ZnSiCl6, sheet by HSE06@PBE -> ionization potential (IP) 8.56 eV
ordered AlSe₀.₅S₀.₅, 2D sheet by PBE+D3 (remark: doubtful) -> ionization potential (IP) 5.30 eV
ordered In₀.₂₅Al₀.₅Ga₀.₂₅As₀.₇₅Sb₀.₂₅ (Cm), (010)-oriented surface, 10.4 Å thin film by PBE0@PBE -> ionization potential (IP) 5.72 eV
CuPt-ordered InAlP2 (R3m), (11-20) surface, 8.0 Å film by AM05 -> ionization potential (IP) 5.32 eV
WSTe, 2D sheet by HSE06 (remark: doubtful) -> ionization potential (IP) 6.07 eV
I-copper tungsten sulfide, 2D sheet, number of layers: 3 by PBE+D3(BJ) -> ionization potential (IP) 5.69 eV
ordered InP₀.₅As₀.₅ (R3m), (112̄0)-oriented surface, 8.6 Å thin film by r2SCAN+D3(BJ) -> ionization potential (IP) 5.32 eV
lithium antimonide (Fm3̄m), (110)-oriented surface, 11.5 Å thin film by PBE -> ionization potential (IP) 3.95 eV; vs experimental value: Li3Sb (α, Na3As type, P63/mmc): ionisation energy = 3.9 eV (photoemissive threshold)
BaLa2Cl8 (C2/m), (100) surface, 8.4 Å film by PBE+D3(BJ) -> ionization potential (IP) 7.22 eV
CuInSeS (Cc), (010)-oriented surface, 11.9 Å thin film by PBEsol -> ionization potential (IP) 5.06 eV
KLaTiO₄ (P4/nmm), (100)-oriented surface, 5.7 Å thin film by HSE06 -> ionization potential (IP) 5.18 eV
CsTlP₂S₆ (Imm2), (100)-oriented surface, 10.6 Å thin film by PBE -> ionization potential (IP) 5.53 eV
ordered Sn₀.₅Ge₀.₅SSe, 2D sheet by RPBE+D3 (remark: doubtful) -> ionization potential (IP) 5.77 eV
ordered InTe₀.₅Se₀.₅ (Pmn2₁), 2D sheet, 1-layer by r2SCAN+D3(BJ) -> ionization potential (IP) 5.89 eV
ordered Ga₀.₆Al₀.₄As (Imm2), (100)-oriented surface, 6.1 Å thin film by PBE -> ionization potential (IP) 5.16 eV
Sc2S3 (C2/m), (010) surface, 10.9 Å film by PBEsol -> ionization potential (IP) 5.53 eV
β-cristobalite silica (I4̄2d), (110)-oriented surface, 5.3 Å thin film by r2SCAN+D4 -> ionization potential (IP) 7.77 eV; vs experimental value: SiO2 (amorphous): ionisation energy = 9.4 eV
monoclinic zirconia (P2₁/c), (001)-oriented surface, 10.4 Å thin film by HSE06@PBE -> ionization potential (IP) 8.25 eV
ordered Zr₀.₅Ti₀.₅O₂ (C2/m), (110)-oriented surface, 3.6 Å thin film by PBEsol -> ionization potential (IP) 7.60 eV
TaVO₅ (P2₁/m), (010)-oriented surface, 7.5 Å thin film by PBE -> ionization potential (IP) 6.68 eV
Al₂NP (R3m), (112̄0)-oriented surface, 8.6 Å thin film by PBE -> ionization potential (IP) 4.98 eV
chalcopyrite silver aluminum telluride, (110)-oriented surface, 11.0 Å thin film by PBEsol -> ionization potential (IP) 5.38 eV
ordered AlP₀.₅Sb₀.₅ (R3m), (112̄0)-oriented surface, 10.3 Å thin film by PBEsol -> ionization potential (IP) 4.98 eV
ordered Si₀.₅Sn₀.₅ (P3m1), (112̄0)-oriented surface, hydrogen-terminated film, 8.5 Å thick by PBE -> ionization potential (IP) 4.67 eV